Calculations on hexagonal Al1 Ca1 La1 (11-24) in P63/mmc with r²SCAN yield a WF of 2.97 eV.
Calculations on hexagonal Mn3 Si1 Ti2 (10-10) in P63/mmc with r²SCAN yield a WF of 4.40 eV.
Calculations on the (101) surface of Ta4FeCu in P4/mcc with r²SCAN yield a WF of 4.23 eV.
Calculations on the (001) surface of Ti5Se in C2/m with r²SCAN yield a WF of 3.62 eV.
With r2SCAN+rVV10, we obtain for orthorhombic Bi1 Ca1 Rh1 (210) in Pnma a WF of 3.67 eV.
With r²SCAN, we obtain for monoclinic Pd5 Si1 (11-1) in C2/m a WF of 4.67 eV.
Calculations on tetragonal Pb3 Sn1 (112) in P-4m2 with r2SCAN+rVV10 yield a WF of 3.87 eV.
Calculations on tetragonal B1 Ga1 Ta4 (211) in P4/mcc with r²SCAN yield a WF of 4.49 eV.
With r²SCAN, we obtain for tetragonal Cr1 Ni1 Rh2 (221) in P4/mmm a WF of 4.44 eV.
Calculations on rhombohedral Sb3 Sn1 (02-21) in R-3m with r2SCAN+rVV10 yield a WF of 4.77 eV.
Calculations on the (100) surface of Mg7Tl5 in Cmmm with r2SCAN+rVV10 yield a WF of 3.80 eV.
With PBEsol, we obtain for cubic Mn1 Ta1 (110) in Pm-3m (treated as non-magnetic) a WF of 4.72 eV.
Calculations on the (301) surface of Nb2C in Pnma with r²SCAN yield a WF of 4.22 eV.
Calculations on the (021) surface of Fe2Rh in Cmcm with r²SCAN yield a WF of 3.95 eV.
With r²SCAN, we obtain for orthorhombic N6 Ti1 Zr5 (310) in Cmcm a WF of 3.06 eV.
With r²SCAN, we obtain for tetragonal Ag1 Cu8 (109) in I4/mmm a WF of 4.77 eV.
Calculations on the (110) surface of YPd2Ga in Pnma with r²SCAN yield a WF of 4.05 eV.
With r²SCAN, we obtain for orthorhombic Hf1 Sb1 Zr1 (001) in Pnma a WF of 3.93 eV.
With r²SCAN, we obtain for tetragonal Ge4 Mn4 Y1 Zr1 (102) in P4/mmm a WF of 3.85 eV.
Calculations on tetragonal Cu3 Pt4 Sb1 (001) in I4/mmm with r²SCAN yield a WF of 4.45 eV.
With r²SCAN, we obtain for face-centered cubic zirconium (111) a WF of 4.33 eV. When Zr (P63/mmc) is measured, the work function is 4.2 eV.
With r²SCAN, we obtain for the (010) surface of HoRuSi2 in P21/m a WF of 4.17 eV.
With r²SCAN, we obtain for monoclinic Al2 Ca6 O1 (31-1) in C2/m a WF of 2.36 eV.
With r²SCAN, we obtain for the (311) surface of Th in Fm-3m a WF of 3.30 eV. In the lab, Th (fcc (α-Th), Fm-3m) shows a work function of 3.4 eV.
Calculations on hexagonal B1 Hf2 Pb1 (10-10) in P63/mmc with r²SCAN yield a WF of 4.01 eV.
With r2SCAN+rVV10, we obtain for trigonal Nb1 S1 Se1 (0001) in P-3m1 a WF of 5.83 eV.
Calculations on cubic Mg3 Ni2 Ti1 (111) in Fd-3m (treated as non-magnetic) with r²SCAN yield a WF of 3.38 eV.
With PBEsol, we obtain for the (211) surface of HoIn in Pm-3m a WF of 3.44 eV.
Calculations on monoclinic C1 I3 Th2 (100) in C2/m with r2SCAN+D4 yield a WF of 3.77 eV.
With r²SCAN, we obtain for hexagonal Mo1 N2 Ti1 (10-12) in P63/mmc a WF of 3.70 eV.
With r²SCAN, we obtain for orthorhombic Al1 Hf1 Sc1 Si2 (010) in Imm2 a WF of 4.41 eV.
With r²SCAN, we obtain for the (121) surface of ZrFeCo in Imma a WF of 3.87 eV.